Calculated properties

Compound & Symmetry & System & Functional & Remark & Result \\
\hline
Ni2UGe2 & I4/mmm, no. 139 & Nb_U center, 1/6 substitution & r2SCAN & - & electronic DOS in a window of about ±0.4 eV centered on the Fermi energy 0.821 states/eV per atom; spin polarization ratio near the Fermi energy 4.88 %; total spin moment ms of the cell 2.927 μ_B; highest spin moment of any atom 2.224 μ_B \\
SnAg2Au & I-4m2, no. 119 & - & LDA & - & electronic DOS in a window of about ±0.2 eV centered on the Fermi energy 0.220 states/eV per atom; average electron speed at the Fermi level 10.13 10⁵ m/s \\
Sr2ZnGeN & P21/m & - & WC & - & electronic DOS in a window of about ±0.2 eV centered on the Fermi energy 0.546 states/eV per atom \\
Ba3La6CoCu2 & P-31m & - & PET-OMat-S (machine-learned potential) & - & formation enthalpy 0.02 eV per atom \\
ZrTeSe4 & C2/m & sheet, 1 layer & HSE06+D3 & - & cleaving energy 0.23 J/m2 \\
ScCaRaSbO6 & F-43m, no. 216 & - & HSE06 & doubtful: the cell and its end members may not have kept one structure & enthalpy of mixing ΔH_mix from the Fm-3m end members Ra2ScSbO6 and Ca2ScSbO6 22.64 meV atom⁻¹ \\
tetragonal TiSrO3 & I4/mcm, no. 140 & Mo_Ti center, 1/8 substitution & PBEsol+DMFT & - & maximum PM-phase persistent d-shell moment 1.503 μ_B; largest instantaneous d-shell magnetic moment 2.011 μ_B \\
TiZrHf2Si8 & C222, no. 21 & - & revTPSS & - & electronic DOS in a window of about ±0.4 eV centered on the Fermi energy 0.342 states/eV per atom \\